compound & symmetry & case & functional & remark & result \\
\hline
Cd4SSe3 & Cm, #8 & (010) facet, 4.3 Å thick & PBE & - & ionization energy 5.95 eV \\
AlSc2N3 & I4/mmm, #139 & (110) facet, 11.0 Å thick & PBE & - & surface energy 0.97 J/m2 \\
Zn3SSe2 & P3m1, #156 & neutral Cu interstitial (Cu(i)), simulation box of 24 atoms & r2SCAN & - & calculated widest gap near the Fermi level 1.391 eV; calculated gap between filled and empty levels 0.000 eV \\
Ni2GeSi & Pmc2_1, #26 & (010) facet, 11.2 Å thick & r2SCAN+rVV10 & - & surface energy 2.45 J/m2 \\
θ-CuAl2 & I4/mcm, #140 & (100) facet, 15.2 Å thick & LDA & doubtful: it includes the strain energy of another functional's geometry & surface energy 1.53 J/m2 \\
GaIn3TeSe3 & Cm, #8 & - & PBEsol+D3(BJ) & doubtful: it includes the strain energy of another functional's geometry & formation energy -0.38 eV/atom \\
HfSiO4 & I41/amd & (110) surface, 7.0 Å film & PBE & - & mean distance to the nearest neighbour 1.740 Å; distance between the film's outermost nuclei 6.610 Å; shortest distance between two atoms 1.645 Å \\
Te2GeO6 & P2_1/c, #14 & Cl substituting for O (ClO) (site 2 of 3), 1/24 substitution & PBEsol & - & net spin moment of the cell 1 μB \\
LaCuOSe (lanthanum copper oxyselenide) & P4/nmm, #129 & (100) facet, 6.1 Å thick & rVV10 & - & ionization energy 3.47 eV \\
WSeTe & - & ultrathin sheet & HSE06@PBE & - & calculated widest gap near the Fermi level 1.966 eV; calculated gap between filled and empty levels 1.966 eV \\
Bi2Sb2SeTe5 & Pm & sheet, 1 layer & r2SCAN+D3(BJ) & - & cleavage energy 0.32 J/m2 \\
CrNaSe2 & R-3m, #166 & (11-20) facet, 7.3 Å thick & LDA & - & calculated band gap 0.00 eV \\
MgV2O6 (magnesium metavanadate) & C2/m, #12 & (110) facet, 9.8 Å thick & LDA & - & ionization energy 7.63 eV \\
gamma-MoC & P-6m2 & neutral N interstitial, 36-atom cell, Mo-rich & PET-OMAD-S (machine-learned potential) & - & formation energy 3.30 eV \\
CoFeNbSi & F-43m, #216 & - & LDA & doubtful: it includes the strain energy of another functional's geometry & formation energy -0.46 eV/atom \\
Zn3SnMg2S3Se3 & P31m, #157 & - & HSE06@PBE & - & calculated smallest direct gap 1.680 eV \\
C15 Co2Ta & - & Fe substituting for Co (FeCo), 1/16 substitution & PBE & - & substitution energy -0.04 eV \\
PdTeSe & P3m1, #156 & neutral H interstitial (H(i)), 27 atoms per supercell, pure elements as reference & PBE & - & formation energy 0.71 eV \\
NaYS2 (sodium yttrium sulfide) & R-3m, #166 & neutral interstitial S (S(i)), 28 atoms per supercell, pure elements as reference & PET-OMat-S (machine-learned potential) & - & formation energy 1.54 eV \\
InGaAl2N4 & P-42m & neutral N interstitial, 32-atom cell & HSE06@PBE & doubtful & calculated widest gap near the Fermi level 2.069 eV \\
Al8Cu3Pt & C222, #21 & neutral Al-site vacancy (VAl) (next to 11 Al, 2 Cu and 2 Pt), simulation box of 36 atoms & PBEsol & - & density of states within about 0.4 eV of the Fermi level 0.378 states/eV per atom \\
ZrSn2GeO8 & I-4 & - & MACE-MPA-0 (machine-learned potential) & - & highest zone-centre vibration of the computed cell 695.8 cm⁻¹ \\
Ta2Si & I4/mcm & Sn substituting for Ta, 1 in 16 & r2SCAN & - & substitution energy 2.70 eV \\
Al2CuAg & - & slab model of the (110) surface, ≈8-Å-thick layer & PBE & - & work function 4.12 eV \\